Calculated properties

crystal  space group  observed  functional  remark  result
ErGeSe3  R-3  -  HSE06+D3  4f levels left out  computed direct gap E_g^dir 1.98 eV; computed band gap with SOC 1.83 eV
triclinic CrMoO₆  P1̄  -  DFT-HSE06  -  computed direct gap E_g^dir 3.43 eV; computed band gap with SOC 3.14 eV
BaV2WO6  Amm2  -  DFT-r2SCAN  -  computed direct gap E_g^dir 0.87 eV
monoclinic Cs₂SiSe₃  C2/m  -  DFT-HSE06  -  computed direct gap E_g^dir 3.26 eV; computed band gap with SOC 3.15 eV
orthorhombic NaTi₂N₃  Cmc2₁  -  DFT-r2SCAN  -  computed direct gap E_g^dir 2.32 eV
orthorhombic BiVS₃  Pnma  -  DFT-HSE06  -  computed direct gap E_g^dir 1.53 eV
cubic Lu₂Ni₂O₇  Fd3̄m  -  DFT-HSE06  -  computed direct gap E_g^dir 1.86 eV
tetragonal MgAlIO₆  P4₂nm  -  DFT-HSE06  -  computed direct gap E_g^dir 3.48 eV; computed band gap with SOC 3.49 eV
orthorhombic Ga₅AlSb₅As  Pmm2  -  DFT-HSE06  -  computed direct gap E_g^dir 0.95 eV; computed band gap with SOC 0.68 eV
orthorhombic HfMo₂O₈ (hafnium molybdate)  C222  -  DFT-HSE06  -  computed direct gap E_g^dir 1.41 eV; mass density 5.87 g/cm3; energy relative to the most stable decomposition products 123 meV atom⁻¹
orthorhombic LaAsS  Pnma  -  r²SCANh  -  computed direct gap E_g^dir 0.89 eV; computed band gap with SOC 0.84 eV; mass density 5.62 g/cm3; energy relative to the most stable decomposition products -96 meV atom⁻¹
tetragonal Rb₂CuSbSe₄  I4̄  -  DFT-HSE06  -  computed direct gap E_g^dir 1.52 eV; computed band gap with SOC 1.51 eV; mass density 4.32 g/cm3; energy relative to the most stable decomposition products 9 meV atom⁻¹
tetragonal CdBe₄Te₅  I4̄m2  -  DFT-HSE06  -  computed direct gap E_g^dir 2.48 eV; computed band gap with SOC 2.20 eV
orthorhombic strontium digermanide  -  -  DFT-HSE06  -  computed direct gap E_g^dir 0.99 eV
orthorhombic Sr₂PtO₃  Ama2  -  DFT-HSE06  -  computed direct gap E_g^dir 3.29 eV; computed band gap with SOC 2.45 eV
tetragonal Zn₂GeO₄ (zinc germanate)  I4̄2d  Zn2GeO4 (R-3): band gap 4.68 eV; Zn2GeO4 (hexagonal, R-3): density 4.82 g/cm³  HSEsol  -  computed direct gap E_g^dir 3.87 eV; mass density 5.36 g/cm3; energy relative to the most stable decomposition products 25 meV atom⁻¹